Simulation summary

| compound | symmetry | system | method | remark | result |
|---|---|---|---|---|---|
| LiO₂ | Pbca | (001)-oriented surface, 7.4 Å thick film | SCAN | - | ionization potential 5.38 eV |
| GaAl₂As₃ | Cmc2₁ | (110)-oriented surface, 12.0 Å thick film | HSE06 | - | computed smallest direct gap 2.263 eV |
| IrAsTe | Pca21 | - | MACE-MPA-0+D3(BJ) (machine-learned potential) | - | lowest optical phonon at the zone centre (negative if imaginary) 93.22 cm⁻¹ |
| MgScRh₄ | F4̄3m | - | r2SCAN | - | density of states within about 0.4 eV of the Fermi level 0.782 states/eV per atom |
| Rb₂MgCdF₆ | P4/mmm | Zn(Cd) center, 1 out of 4 | HSE06 | - | computed widest gap near the Fermi level 6.817 eV; computed gap between filled and empty levels 6.817 eV |
| La₃AlO | Cmcm | - | PBEsol | without LO-TO splitting | highest zone-center phonon frequency 310 cm⁻¹ |
| RuRh₆Pd | P4/mmm | neutral Rh(Pd) center, 32 atoms per supercell | r2SCAN | - | density of states within about 0.4 eV of the Fermi level 1.207 states/eV per atom |
| PtGaGe | F-43m | - | MACE-MPA-0 (machine-learned potential) | - | longitudinal speed of sound in a polycrystal 3.527 km/s; transverse speed of sound in a polycrystal 1.455 km/s; elastic Debye temperature 186.5 K |
| RbGeF₂Cl | P2₁/m | (010)-oriented surface, 9.0 Å thick film | vdW-DF-C09 | - | electron affinity 2.13 eV |
| α-TeO₂ | - | (101)-oriented surface, 12.2 Å thick film | LDA | doubtful: it includes the strain energy of another functional's geometry | surface energy 0.51 J/m² |
| Zr3AgZn2 | P4/mmm | neutral Ag-on-Zr antisite (13-fold site), 24-atom cell, from the pure elements | PBEsol | - | formation energy 0.51 eV |
| HfTi2N2 | Immm | (100) surface, 6.2 Å film | HSE06 | doubtful: it includes the strain energy of another functional's geometry | surface energy 2.96 J/m² |
| ZnGa₂S₂Te₂ | P1 | - | LDA+U | - | mean electron effective mass 0.15 electron masses |
| V₂GaC | P6₃/mmc | Ge(Ga) center, 1 out of 8 | HSE06 | - | substitution energy 0.10 eV |
| Zr2SO3I4 | P1 | - | PBE0 | doubtful: it includes the strain energy of another functional's geometry | energy of mixing from ZrS2I2 and ZrO2I2 in the P-1 structure -33.97 meV/atom |
| V₄C₃ | Cmmm | neutral Va(C) center (site 1 of 2), 28 atoms per supercell | PBEsol | - | density of states within about 0.4 eV of the Fermi level 0.650 states/eV per atom |
| Zr6NO2 | Pnnm | neutral O vacancy, 36-atom cell, from the pure elements | LDA | doubtful: it includes the strain energy of another functional's geometry | formation energy 6.43 eV |
| Ba2ThCu2Se5 | C2/m | neutral Th interstitial, 30-atom cell | TASK | - | computed widest gap near the Fermi level 0.879 eV; computed gap between filled and empty levels 0.517 eV |
| Ta₂Nb₂Mn | I4/mmm | (001)-oriented surface, 8.1 Å thick film | HSE06 | doubtful: it includes the strain energy of another functional's geometry | surface energy 2.96 J/m² |
| Cu₂BSe₃ | Cmc2₁ | (100)-oriented surface, 5.5 Å thick film | PBEsol | - | density of states within about 0.2 eV of the Fermi level 0.677 states/eV per atom |
| scheelite-type BaWO4 | I41/a | Cu substituting for W, 25% Cu | mBJ | - | net spin moment of the cell 5 μB; largest spin moment on one atom 0.885 μB |
| Ag₄TeSe₅ | I4/m | S(Se) center (next to 5 Ag and 1 Te), 1 out of 15 | PBEsol | - | density of states within about 0.4 eV of the Fermi level 0.441 states/eV per atom |
| NbPd₁₄Zn | P4/mmm | In(Pd) center (site 1 of 5), 1 out of 28 | PBEsol | - | substitution energy -1.78 eV |
| Ca₂YAu₃ | Cmmm | neutral Au(Y) center, 24 atoms per supercell | vdW-DF2 | - | density of states within about 0.4 eV of the Fermi level 0.610 states/eV per atom |
| ZrPd₆Au₂ | C2/m | (100)-oriented surface, 16.8 Å thick film | BLYP | - | work function 4.36 eV |
| Fr₃As | P6₃/mmc | neutral Asᵢ center, 24 atoms per supercell | mTASK | - | density of states within about 0.4 eV of the Fermi level 1.194 states/eV per atom |
| KAuBr3 | C2/m | (100) surface, 16.2 Å film | HISS | - | computed band gap 1.35 eV |
| Sc5RhAu4 | P4/mmm | (110) surface, 7.0 Å film | PBEsol | - | work function 3.65 eV |
| In₅GaN₆ | R3 | P(N) center (site 4 of 4), 1 out of 12 | WC | doubtful: it includes the strain energy of another functional's geometry | substitution energy 0.62 eV |
| PuRu | Pm3̄m | (110)-oriented surface, 9.4 Å thick film | PBEsol | doubtful | mean distance to the nearest neighbour 2.753 Å; distance between the film's outermost nuclei 7.271 Å; shortest distance between two atoms 2.620 Å |
| YInAl₂N₄ | I4̄ | neutral v(Y) center, 40-atom cell, μ_i = μ_i(pure element) | r²SCAN+rVV10 | - | formation energy 8.83 eV |
| RhAsTe | - | (001) surface slab, t ≈ 12 Å, outermost As atoms replaced with Bi | PBEsol | - | ionization potential 4.50 eV |